DFT results

Compound & Symmetry & System & Functional & Result \\
\hline
tantalum(IV) sulfide (TaS$_{2}$) & - & ultrathin sheet & PBE & lowest optical-branch frequency at the BZ center (negative for an imaginary mode) 211.2 cm^-1 \\
Al$_{2}$Ti & Fm$\bar{3}$m & - & PBEsol & lowest optical-branch frequency at the BZ center (negative for an imaginary mode) 239.7 cm^-1 \\
SiGe & Pmma & +1.2% biaxial strain in the (100) plane & GFN1-xTB (tight binding) & lowest optical-branch frequency at the BZ center (negative for an imaginary mode) 86.37 cm^-1 \\
Ge$_{3}$Si & P$\bar{4}$m2 & - & PET-OMat-S (machine-learned potential) & lowest optical-branch frequency at the BZ center (negative for an imaginary mode) 88.45 cm^-1 \\
Ti$_{2}$HfCN$_{2}$ & P3m1 & - & SevenNet-l3i5 (machine-learned potential) & lowest optical-branch frequency at the BZ center (negative for an imaginary mode) 129.2 cm^-1 \\
TiTaW$_{6}$ & Pmmm & - & PET-MAD-S 1.6 (machine-learned potential) & lowest optical-branch frequency at the BZ center (negative for an imaginary mode) 117.9 cm^-1 \\
CsKAgScCl6 & F-43m & - & PET-OMAD-S (machine-learned potential) & lowest optical-branch frequency at the BZ center (negative for an imaginary mode) -40.59 cm^-1 \\
ZrN & P63/mmc & - & SevenNet-0 (machine-learned potential) & lowest optical-branch frequency at the BZ center (negative for an imaginary mode) 84.38 cm^-1 \\
CSi$_{3}$O$_{8}$ & R3m & - & PBEsol & lowest optical-branch frequency at the BZ center (negative for an imaginary mode) -206.9 cm^-1 \\
Sn$_{2}$PbSi$_{5}$ & P$\bar{4}$2m & - & LDA & lowest optical-branch frequency at the BZ center (negative for an imaginary mode) 59.07 cm^-1 \\
Ag$_{2}$ZnHgAs$_{2}$S$_{6}$ & P1 & - & PET-OMat-S (machine-learned potential) & lowest optical-branch frequency at the BZ center (negative for an imaginary mode) 29.65 cm^-1 \\
gallium sesquisulfide (Ga$_{2}$S$_{3}$) & - & ultrathin sheet & LDA & lowest optical-branch frequency at the BZ center (negative for an imaginary mode) -174.0 cm^-1 \\
CdHgS2 & P3m1 & -1% uniaxial strain along [0001] & PBE & lowest optical-branch frequency at the BZ center (negative for an imaginary mode) 30.67 cm^-1 \\
rock salt scandium bismuthide & Fm$\bar{3}$m & +1% uniaxial strain along [111] & PET-MAD-S 1.6 (machine-learned potential) & lowest optical-branch frequency at the BZ center (negative for an imaginary mode) 178.3 cm^-1 \\
Al$_{4}$PAs$_{3}$ & Amm2 & +1.8% shear strain between [001] and [010] & PBEsol & lowest optical-branch frequency at the BZ center (negative for an imaginary mode) 70.85 cm^-1 \\
HfZr$_{2}$Ti$_{2}$N$_{5}$ & Immm & - & PET-OMat-S (machine-learned potential) & lowest optical-branch frequency at the BZ center (negative for an imaginary mode) 118.9 cm^-1 \\
Cs3Sb & Fm-3m & at 2 GPa & r2SCAN & lowest optical-branch frequency at the BZ center (negative for an imaginary mode) 56.47 cm^-1 \\
Ti2SiGe & P2/m & -1.5% biaxial strain in the (001) plane & PET-OMAD-S (machine-learned potential) & lowest optical-branch frequency at the BZ center (negative for an imaginary mode) 123.8 cm^-1 \\
PbCdSe2 & P3m1 & - & LDA & lowest optical-branch frequency at the BZ center (negative for an imaginary mode) 11.29 cm^-1 \\
Nb$_{4}$CrC$_{2}$N$_{3}$ & P$\bar{6}$m2 & - & PET-OMat-S (machine-learned potential) & lowest optical-branch frequency at the BZ center (negative for an imaginary mode) 111.9 cm^-1 \\
hexagonal cadmium(II) sulfide & - & -1.6% biaxial strain in the (0001) plane & Stillinger-Weber (force field) & lowest optical-branch frequency at the BZ center (negative for an imaginary mode) 97.06 cm^-1 \\
HfMoN$_{2}$ & P$\bar{6}$m2 & - & PBEsol & lowest optical-branch frequency at the BZ center (negative for an imaginary mode) 95.41 cm^-1 \\
MoCo$_{2}$Ge & Fm$\bar{3}$m & - & PET-OMat-S (machine-learned potential) & lowest optical-branch frequency at the BZ center (negative for an imaginary mode) 102.9 cm^-1 \\
zinc metatitanate (ZnTiO$_{3}$) & Pm$\bar{3}$m & at 8 GPa & rigid-ion Morse (force field) & lowest optical-branch frequency at the BZ center (negative for an imaginary mode) -135.8 cm^-1 \\
Sr$_{3}$In$_{3}$Si$_{2}$TaO$_{14}$ & P321 & - & SevenNet-l3i5+D3(BJ) (machine-learned potential) & lowest optical-branch frequency at the BZ center (negative for an imaginary mode) -66.04 cm^-1 \\
TiW & Cmmm & +1.6% biaxial strain in the (010) plane, other dimensions held & PBE & lowest optical-branch frequency at the BZ center (negative for an imaginary mode) 138.2 cm^-1 \\
Ta$_{2}$Nb$_{3}$N$_{5}$ & P$\bar{6}$m2 & -1.5% biaxial strain in the (0001) plane & PBE & lowest optical-branch frequency at the BZ center (negative for an imaginary mode) 92.28 cm^-1 \\
wurtzite CdSe & P63mc & - & PBEsol & lowest optical-branch frequency at the BZ center (negative for an imaginary mode) 29.82 cm^-1 \\
CsPbClBr$_{2}$ & P4/mmm & - & LDA & lowest optical-branch frequency at the BZ center (negative for an imaginary mode) -46.21 cm^-1 \\
caesium sulphide (Cs$_{2}$S) & Fm$\bar{3}$m & - & PBE & lowest optical-branch frequency at the BZ center (negative for an imaginary mode) 59.46 cm^-1; mean clamped-ion dielectric constant 3.462 \\
YbTiWO6 & P4mm & - & PET-OMat-S (machine-learned potential) & lowest optical-branch frequency at the BZ center (negative for an imaginary mode) -88.25 cm^-1 \\
HfNbO₄ & Pmn2₁, No. 31 & - & MACE-MPA-0 (machine-learned potential) & lowest optical-branch frequency at the BZ center (negative for an imaginary mode) 16.93 cm^-1 \\